First-principles data

Compound  Space group  Method  Calculated absorption threshold measured from the band-gap energy [eV]  Direct optical absorption onset E_onset at 10 μm⁻¹ [eV]  Absorption coefficient at 589 nm from direct transitions [per μm]  Ideal PCE at 0.5 μm absorber thickness (direct transitions only) [%]
Y6CrGe2S14  P1  r²SCAN shifted to the HSE06 gap  0.07  4.27  1.0  21.7